rutile NbO2
functional: PBE
modulus of rigidity: 98.4 GPa
modulus of elasticity: 259 GPa
expt.: NbO2 (tetragonal, I41/a): shear modulus 97.19 GPa (296 K, Hill average from single-crystal constants, ultrasonic pulse)

GdPdAl (space group P-62m)
functional: r²SCAN
modulus of rigidity: 35 GPa
modulus of elasticity: 93 GPa

NaBO2 (space group P21/c)
functional: r²SCAN
modulus of rigidity: 29 GPa
modulus of elasticity: 73 GPa

strontium ruthenium boride (SrRu2B2) (space group Fddd)
functional: r²SCAN
modulus of rigidity: 48 GPa
modulus of elasticity: 132 GPa

ferroelectric LiNbO3 (space group R3c)
functional: r²SCAN
modulus of rigidity: 67 GPa
modulus of elasticity: 169 GPa
expt.: shear modulus 66.2 GPa (trigonal, single crystal, 293 K, Hill average of single-crystal constants, adiabatic, resonance), Young's modulus 170 GPa

ferruccite (NaBF4)
functional: PBE
modulus of rigidity: 10.9 GPa
modulus of elasticity: 28 GPa

calcium ruthenium boride (CaRu2B2) (space group Fddd)
functional: r²SCAN
modulus of rigidity: 32 GPa
modulus of elasticity: 91 GPa

Al2BeGeO6 (space group P2_1)
functional: r²SCAN
modulus of rigidity: 150 GPa
modulus of elasticity: 371 GPa

palladium silver mercury telluride (Pd3Ag2HgTe2) (space group Pmma)
functional: r2SCAN+rVV10
modulus of rigidity: 24 GPa
modulus of elasticity: 68 GPa

rubidium zinc chloride (Rb3ZnCl5) (space group Fm-3m)
functional: r2SCAN+rVV10
modulus of rigidity: 7 GPa
modulus of elasticity: 17 GPa

NaLiN6 (space group C2/m)
functional: r²SCAN
modulus of rigidity: 10 GPa
modulus of elasticity: 27 GPa

Cu3Sr2O4Cl2 (space group I4/mmm)
functional: r²SCAN
modulus of rigidity: 32 GPa
modulus of elasticity: 83 GPa

NiBa2C2Te (space group P2/c)
functional: r2SCAN+rVV10
modulus of rigidity: 17 GPa
modulus of elasticity: 46 GPa

lithium barium copper fluoride (LiBa2CuF6) (space group Fm-3m)
functional: r²SCAN
modulus of rigidity: 22 GPa
modulus of elasticity: 59 GPa

ZnCN2 (space group Fdd2)
functional: r2SCAN+rVV10
modulus of rigidity: 26 GPa
modulus of elasticity: 69.9 GPa

intermetallic La2RhAuSn2 (space group P2_1/m)
functional: r²SCAN
modulus of rigidity: 28 GPa
modulus of elasticity: 76 GPa